DFT results

Calculations on the antiphase boundary on (110) in Ga1 P1 [F-43m, no. 216] (with in-plane displacement from the ideal configuration, biaxial strain ε∥ = +2%, fault repeat distance 28 Å) with HSE06 on r²SCAN geometries (remark: not checked against measurements) yield a computed bandgap narrowing of 0.568 eV, a ΔE_VBM (E_VBM minus that of the perfect crystal) of 0.372 eV, a ΔEc relative to the perfect crystal (positive = higher in energy) of -0.197 eV and a computed Eg without the fault of 2.118 eV.